With r²SCAN+rVV10, we obtain for Hg2CdTeSe2 in I-4m2, tetragonal (remark: without spin-orbit coupling) a calculated band gap of 0.00 eV.
Calculations on ZnInAlS4 in I-4, tetragonal with DFT-HSE06 yield a volume of 23.0 Å³ per atom.